Q: What does DFT (r2SCAN) give for Sc5NS4 [I4/m]?
A: The scandium 3d occupation number per atom is 1.7, the mean energy of the filled scandium 3d states measured from the Fermi level is -3.33 eV, the nitrogen 2p occupation number per atom is 4.2, the mean energy of the filled nitrogen 2p states measured from the Fermi level is -4.35 eV, the sulfur 3p occupation number per atom is 4.8 and the mean energy of the filled sulfur 3p states measured from the Fermi level is -5.51 eV.

Q: What does DFT (r2SCAN) give for TiCoAl [P63/mmc]?
A: The unscreened plasma frequency is 1.35 eV, the root mean square (RMS) electron velocity on the Fermi surface is 2.95 ×10⁵ m/s, the figure of merit ρ_0λ is 80.6 ×10⁻¹⁶ Ω m², the minimum plasma frequency is 1.24 eV, the largest principal plasma frequency is 1.55 eV and the ρλ product along the best axis is 63.3 ×10⁻¹⁶ Ω m².

Task: estimate the DFT (r2SCAN) result for trippkeite (CuAs2O4).
Answer: magnitude of the As quadrupole coupling constant 200 MHz and highest-frequency As NQR line 100 MHz

Q: What does DFT (r2SCAN) give for Y2CoGe3 [Pmm2]?
A: The net spin moment is 0.00 Bohr magnetons per atom.

Q: What does DFT (r2SCAN) give for tetragonal garnet CaGeO3?
A: The distance between the nearest germanium and oxygen atoms is 1.73 Å and the distance between the nearest calcium and oxygen atoms is 2.29 Å.

Task: estimate the hybrid DFT (HSE06) result for Li4AgCl5 [P3m1].
Answer: theoretical energy gap 3.66 eV

Q: What does r2SCAN+rVV10 give for RbYCuSe3 [P21/m]?
A: The abs. cross section per particle volume (small sphere in water, 400–700 nm) is 4.3 μm²/μm³ and the abs. cross section per particle volume (small sphere in water, 700–1350 nm) is 9.3 μm²/μm³.

Task: estimate the r2SCAN+rVV10 result for LaMg3Sb3 [R-3].
Answer: electric field gradient V_zz at La 0.21 ×10²¹ V/m², electric field gradient asymmetry η at the lanthanum nucleus 0.00, magnitude of the La quadrupole coupling constant 1.06 MHz, highest-frequency La NQR line 0.227 MHz, electric field gradient V_zz at Mg 0.29 ×10²¹ V/m² and electric field gradient asymmetry η at the magnesium nucleus 0.51